Simulation summary

An O atom (bonded to 1 In, 1 Ga and 1 Zn; 2.84 Å from the defect) at interstitial H (charge -1; as a hydroxyl; nearest metals Zn at 2.5 Å, In at 2.5 Å, In at 2.6 Å, Zn at 2.6 Å and In at 3.6 Å) in a-InGaZnO$_{4}$ at a low density of 5.24 g/cm³ was studied in r2SCAN (remark: such values missed their lab check; a learned potential made the glass; metals trap two of the electrons, and in HSE06 such forms are almost never as stable as charge +1; includes a lasting rearrangement of the glass), where its C_Q(¹⁷O) equals 4.73 MHz and its η (EFG) equals 0.10.
Within ωB97M-V//r2SCAN+rVV10, the ligand transfer F* + SiCl4 → Cl* + SiFCl3, which hands Cl to a top Si atom (originally bonded to 3 O and 1 F) on α-cristobalite SiO2(101) with 4.9 F per nm² (1.63 nm² cell) (remark: r2SCAN+rVV10 missed its lab check on barriers) is found to have an intrinsic activation energy (relative to the adsorbed reactant) of 2.14 eV, an apparent activation barrier relative to the separated reactants of 1.75 eV, an activation energy of the reverse reaction, measured from the adsorbed products of 2.18 eV and an overall barrier height with desorption, max(E$_{j}$ − E$_{i}$) for state j after state i of 2.14 eV.